Simulation summary

Task: estimate the r2SCAN+SOC result for orthorhombic AuPd (Pmmn).
Answer: DOS within ~0.2 eV of EF 0.722 states/eV per atom

Task: estimate the LDA (VWN) result for rhombohedral SrPdZn2 (R3m).
Answer: DOS within ~0.2 eV of EF 0.477 states/eV per atom and Fermi velocity averaged over the Fermi surface 6.665 10⁵ m/s

Task: estimate the rev-vdW-DF2 result for Ta2NiIrPt2Zn2 (C222) (-1.6% biaxial strain in the (001) plane).
Answer: DOS within ~0.2 eV of EF 0.609 states/eV per atom

Q: What does HISS give for tetragonal Ti4IrPt (P4/mmm)?
A: The DOS within ~0.2 eV of EF is 0.386 states/eV per atom.

Q: What does r2SCAN+SOC give for tetragonal CuZrGe (I4/mmm) (on the lattice of CuTiGe)?
A: The DOS within ~0.2 eV of EF is 0.261 states/eV per atom.

Task: estimate the vdW-DF-cx result for Ta3Ru (Pm-3n).
Answer: DOS within ~0.2 eV of EF 0.607 states/eV per atom and ΔE relative to P4/mmm 16.02 meV/atom

Task: estimate the HSE06 result for Zn3Cu (P63/mmc).
Answer: DOS within ~0.2 eV of EF 0.163 states/eV per atom

Task: estimate the LDA result for gamma-TiAl (P4/mmm).
Answer: DOS within ~0.2 eV of EF 1.244 states/eV per atom and Fermi velocity averaged over the Fermi surface 2.908 10⁵ m/s